Simulation summary

Formula, Theory, Remark, "Diffusion activation energy Q, including any defect formation [eV]"
Th migration in bulk Ir, r2SCAN meta-GGA, this method missed its lab check, 3.00
W diffusion in bulk hcp Ru, r2SCAN meta-GGA, this method missed its lab check, 5.27